| Compound | Case | Method | Remark | ν̃_harm [cm-1] |
|---|---|---|---|---|
| a-SiO2 surface at a coverage of 4.1 OH/nm² | band of the Si-O stretch of OH bonded to Si (mixed with the bend of OH bonded to Si; motion of the slab's own bonds; one mode per cell) at the reacting site after the step O-H* + (O)2MoCl3* → (O)3MoCl2* + HCl (earlier: MoCl5 binds at O-H and loses Cl as HCl, then the grafted group loses Cl as HCl to another O-H), supercell cross-section 1.5 nm² | GGA-PBEsol | such values missed their lab check in r2SCAN+rVV10; one small patch, and a learned potential made the glass; the product may have lower forms | 1025 |